{"compound": "VSiGe", "space_group": "P3212", "method": "PBEsol", "ΔHf [eV per atom]": -0.40}
{"compound": "Sc3PdGaSn", "space_group": "I4/mmm", "method": "SevenNet-l3i5 (machine-learned potential)", "ΔHf [eV per atom]": -0.70}
{"compound": "SrLaPt2As2", "space_group": "P-3m1", "method": "AM05", "remark": "doubtful: it includes the strain energy of another functional's geometry", "ΔHf [eV per atom]": -1.13}
{"compound": "MoPtNi2", "space_group": "I-4m2", "method": "r2SCAN+rVV10", "ΔHf [eV per atom]": -0.17}
{"compound": "Cu2ZnSiS3Te", "space_group": "Cc", "method": "SevenNet-0 (machine-learned potential)", "ΔHf [eV per atom]": -0.42}
{"compound": "AgCd2AlS4", "space_group": "I-42m", "method": "LDA", "remark": "doubtful: it includes the strain energy of another functional's geometry", "ΔHf [eV per atom]": -0.76}
{"compound": "Cu2Sn3", "space_group": "P63/mmc", "method": "PET-OMat-S (machine-learned potential)", "ΔHf [eV per atom]": -0.01}
{"compound": "ordered In0.2Ga0.2Al0.6As0.6Sb0.4", "space_group": "C222", "method": "PET-OMat-S+D3(BJ) (machine-learned potential)", "ΔHf [eV per atom]": -0.18}
{"compound": "TaNb2W3", "space_group": "P4/mmm", "method": "PBEsol", "ΔHf [eV per atom]": -0.07}
{"compound": "Ca3Mg2In3", "space_group": "Immm", "method": "r2SCAN+D3(BJ)-ATM", "remark": "doubtful: it includes the strain energy of another functional's geometry", "ΔHf [eV per atom]": -0.40}
{"compound": "Ta3Ag", "space_group": "Pm-3n", "method": "HSE06", "remark": "doubtful: it includes the strain energy of another functional's geometry", "ΔHf [eV per atom]": 0.30}
{"compound": "Ag12InSn2", "space_group": "I4/m", "method": "r2SCAN", "ΔHf [eV per atom]": 0.00}